Calculated properties

r²SCAN predicts that Sm2Mo2C3 (space group C2/m) has a shear modulus G of 71 GPa and a Young's modulus (Y) of 185 GPa. r²SCAN predicts that GeSiO4 (space group P3121) has a shear modulus G of 35 GPa and a Young's modulus (Y) of 83 GPa.